Calculated properties

Within DFT-r2SCAN, monoclinic Mg1 Pb1 Sn2 Te4 (space group P2/m, #10) is found to have a lattice constant a of 7.720 Å, a lattice constant b of 4.480 Å and a lattice constant c of 7.776 Å.
Within DFT-HSE06, the (100) surface plane of monoclinic Ag2 Ba1 S2 Se2 Sn1 (space group C2, #5) (8.2 Å thick film) is found to have a computed band gap of 2.2 eV.
Within TASK, rhombohedral Mg1 Ni1 O3 (space group R$\bar{3}$, #148) (remark: doubtful) is found to have a mean electron effective mass of 4.50 m_e.
Within DFT-PBEsol, the (11$\bar{2}$0) surface plane of rhombohedral Mg1 Sc2 Se1 (space group R$\bar{3}$m, #166) (7.2 Å thick film) is found to have a work function of 3.3 eV.
Within DFT-PBEsol, tetragonal Ba2 Cu1 O6 Te1 (space group I4/mmm, #139) is found to have a lattice constant a of 5.630 Å and a lattice constant c of 8.382 Å.
Ru substituting for Ni ($\mathrm{Ru_{Ni}}$) (site 4 of 5) in tetragonal Nb1 Ni14 Zn1 (space group P4/mmm, #123) (1 of 28 replaced) was studied in r2SCAN+rVV10, where its density of states within about 0.4 eV of the Fermi level equals 0.977 states/eV per atom, its spin polarisation near the Fermi level equals -65.56 %, its net spin moment of the cell equals 15.34 μB and its largest spin moment on one atom equals 0.980 μB.
rhombohedral Cd1 Cl6 Rb2 Sn1 (space group R$\bar{3}$, #148) was studied in DFT-HSE06, where its computed smallest direct gap equals 3.600 eV.
Pb substituting for In ($\mathrm{Pb_{In}}$) in cubic In1 Ni4 U1 (space group F$\bar{4}$3m, #216) (1 of 4 replaced) was studied in DFT-PBEsol (remark: doubtful), where its density of states within about 0.4 eV of the Fermi level equals 1.667 states/eV per atom, its net spin moment of the cell equals 2.17 μB and its largest spin moment on one atom equals 0.629 μB.
LaRhP (space group P63/mmc) was studied in DFT-r2SCAN, where its density of states within about 0.4 eV of the Fermi level equals 0.753 states/eV per atom.
Within DFT-r2SCAN, the neutral Al vacancy ($\mathrm{V_{Al}}$) (site 4 of 9) in trigonal Al9 Ni1 Pt5 (space group P3m1, #156) (45 atoms per supercell) (remark: doubtful) is found to have a density of states within about 0.4 eV of the Fermi level of 0.230 states/eV per atom.
monoclinic Cu3 P2 Y1 (space group C2/m, #12) was studied in HSEsol, where its density of states within about 0.4 eV of the Fermi level equals 0.185 states/eV per atom.
rhombohedral N2 Y3 (space group R$\bar{3}$m, #166) was studied in DFT-r2SCAN, where its lattice constant a equals 3.488 Å and its lattice constant c equals 26.37 Å.